Simulation summary

MoRe2N2 (space group R-3m) by vdW-DF-cx => magnetization M 0.0 μB/atom
triclinic W<sub>3</sub>Y<sub>2</sub>O<sub>12</sub> (space group No. 2), gap: HSE06, wavelength: 420, thickness: 500 by r2SCAN with independent particles and HSE06's gap, at 420 nm => refractive index n at 420 nm (below the direct band gap) 1.91, double refraction at 420 nm (if that is longer than the direct-gap wavelength) 0.063
orthorhombic Fe<sub>2</sub>CoN<sub>3</sub>(010) slab (space group No. 44) by DFT-r2SCAN => work function Φ 5.0 eV
Ti4WO11 (space group Pmm2) by DFT-HSE06 => magnetization M 0.0 μB/atom
tetragonal Sc<sub>4</sub>AsS<sub>3</sub>(001) slab (space group No. 139) by DFT-r2SCAN => γ<sub>surf</sub> 0.6 J/m2
orthorhombic GaCuYSi(061) slab (space group No. 63) by DFT-r2SCAN => work function Φ 4.3 eV
monoclinic Bi<sub>2</sub>Ge<sub>2</sub>O<sub>7</sub> (space group No. 14) by DFT-r2SCAN => density ρ 6.71 g/cc, decomposition energy (negative if stable) 52 meV atom⁻¹, E<sub>coh</sub> 4.51 eV/atom
orthorhombic Pb<sub>4</sub>SrTe<sub>5</sub> (space group No. 71) by r2SCAN+rVV10 => density ρ 7.41 g/cc, decomposition energy (negative if stable) 10 meV atom⁻¹, E<sub>coh</sub> 3.48 eV/atom